When the reaction NH3(g) → N(surface) + 3/2 H2(g) on N/Ag(111) with 1.2 N atoms nm⁻² adsorbed on the originally clean surface (0.86 nm² cell) is calculated with RPBE//r2SCAN+rVV10 (remark: r2SCAN+rVV10 missed its lab check), the avg. reaction energy, zero to current coverage is 4.13 eV.
We ran RPBE//r2SCAN+rVV10 on the reaction HCl(g) → HCl(surface, split or whole) on tetragonal SrTiO₃(001) in a reconstructed, hydroxylated SrO-terminated form with OH shared between two Sr and lattice OH, after adsorption of 3.3 HCl nm⁻² (1.21 nm² cell) (remark: not checked against measurements; a rebuilt layer, which a real surface needn't reach) and found that its avg. reaction energy, zero to current coverage is -1.34 eV and its mean energy of reaction for raising the coverage from 1.7 per nm² to this value is -1.18 eV.
We ran RPBE//r2SCAN+rVV10 on the reaction OH(surface) + 1/2 Cl2(g) → Cl(surface) + 1/2 O2(g) + 1/2 H2(g) on Ge(100)-(2×1), with one OH and one H on each dimer, and every OH on the same side of the row, after replacing 3.1 OH per nm² by Cl (1.28 nm² cell) (remark: r2SCAN+rVV10 missed its lab check on metals) and found that its avg. reaction energy, zero to current coverage is 0.88 eV.
We ran rev-vdW-DF2//r2SCAN+rVV10 on the reaction HF(g) → HF(surface, split or whole) on F-decorated α-quartz SiO₂(0001) (9.7 per nm²) after adsorption of 0.7 HF per nm² (1.44 nm² cell) (remark: not checked against measurements; a rebuilt layer, which a real surface needn't reach) and found that its avg. reaction energy, zero to current coverage is -0.41 eV.
When the reaction HF(g) → HF(surface, split or whole) on (10-10) face of GaN, capped with one F per top-layer Ga and one H per top-layer N, after adsorbing 6.1 HF per nm² (0.99 nm² cell) is calculated with rev-vdW-DF2//r2SCAN+rVV10 (remark: not checked against measurements; a rebuilt layer, which a real surface needn't reach), the avg. reaction energy, zero to current coverage is -0.68 eV and the mean energy of reaction for raising the coverage from 4.1 per nm² to this value is -0.88 eV.
We ran rev-vdW-DF2//r2SCAN+rVV10 on the reaction HCl(g) → HCl(surface, split or whole) on Si₀.₅Ge₀.₅(100)-(2×1) bearing one H on each dimer atom, following adsorption of 4.9 HCl per square nanometre (1.23 nm² cell) (remark: r2SCAN+rVV10 missed its lab check on metals; a rebuilt layer, which a real surface needn't reach; one random arrangement of the alloy) and found that its avg. reaction energy, zero to current coverage is -0.83 eV and its mean energy of reaction for raising the coverage from 3.3 per nm² to this value is -0.85 eV.
We ran r2SCAN+rVV10 on the reaction 1/2 S2(g) → S(surface) on initially bare Rh(100), after adsorbing 3.5 S per nm² (1.15 nm² cell) (remark: this method missed its lab check; its electronic state is in doubt) and found that its avg. reaction energy, zero to current coverage is -3.96 eV and its mean energy of reaction for raising the coverage from 0.9 per nm² to this value is -3.95 eV.
When the reaction HCl(g) → Cl(surface) + 1/2 H2(g) on Cl-covered GaAs(110) at a coverage of 13.3 Cl atoms/nm², starting from the clean surface (1.35 nm² cell) is calculated with rev-vdW-DF2//r2SCAN+rVV10 (remark: r2SCAN+rVV10 missed its lab check on metals; a rebuilt layer, which a real surface needn't reach), the avg. reaction energy, zero to current coverage is -0.66 eV.